First-principles data

Al3Sc in Pm-3m, randomly placed interstitial C atoms, 2.9 per 100 lattice sites / PBEsol / minimum C–C nearest-neighbor distance: 2.99 angstrom / shortest C–Sc distance: 2.14 angstrom / shortest C–Al distance: 2.01 angstrom / minimum Sc–Sc nearest-neighbor distance: 3.84 angstrom / shortest Sc–Al distance: 2.79 angstrom / minimum Al–Al nearest-neighbor distance: 2.80 angstrom
tungsten silicide in I4/mmm, C randomly substituted for Si, 3.2 per 100 lattice sites, or 5% of the Si sites / PBEsol (remark: many defects may have changed form on relaxing) / minimum C–C nearest-neighbor distance: 3.26 angstrom / shortest C–W distance: 2.20 angstrom / shortest C–Si distance: 1.99 angstrom / minimum W–W nearest-neighbor distance: 3.03 angstrom / shortest W–Si distance: 2.49 angstrom / minimum Si–Si nearest-neighbor distance: 2.52 angstrom
rhodium aluminide in Pm-3m, randomly distributed C interstitials, 6.1 per 100 lattice sites / PBEsol (remark: a cell changed shape, which a film might not allow) / minimum C–C nearest-neighbor distance: 2.65 angstrom / shortest C–Al distance: 1.85 angstrom / shortest C–Rh distance: 1.93 angstrom / minimum Al–Al nearest-neighbor distance: 2.62 angstrom / shortest Al–Rh distance: 2.38 angstrom / minimum Rh–Rh nearest-neighbor distance: 2.77 angstrom
structurally amorphous Ru80C20, melt-quenched / PBEsol (remark: not fully relaxed; a learned potential made the glass) / shortest C–C nearest-neighbor distance: 2.65 angstrom / minimum C–Ru interatomic distance: 1.92 angstrom / shortest Ru–Ru nearest-neighbor distance: 2.29 angstrom